- Ag4GeSb3Te8 in #166, neutral Ag vacancy (V_Ag) (site 2 of 2), supercell size: 32 atoms: PBEsol density of states within about 0.4 eV of the Fermi level 0.347 states/eV per atom
- Ba9In4(101) slab in #87, d_slab = 10.8 Å: LDA density of states within about 0.2 eV of the Fermi level 0.920 states/eV per atom